{"formula": "SiCl4 adsorption complex on clean Cu(110)", "case": "molecular adsorption, coverage 0.93 nm⁻²", "xc": "r²SCAN+rVV10", "remark": "at best metastable, as a reacted form is lower in r2SCAN+rVV10", "shortest Cl-Cu bond length between adsorbate and surface [angstrom]": 2.62, "largest Si-Cl bond length change, adsorbed minus free molecule [angstrom]": 0.019}